Simulation summary

orthorhombic K₂CdPb (Cmcm, no. 63) / PET-MAD-S 1.6 (machine-learned potential) (remark: without LO-TO splitting) / highest-frequency Γ mode without LO–TO splitting: 167 1/cm
rhombohedral KZrTe₂ (R3m, no. 160) / PET-OMat-S (machine-learned potential) (remark: without LO-TO splitting) / highest-frequency Γ mode without LO–TO splitting: 205 1/cm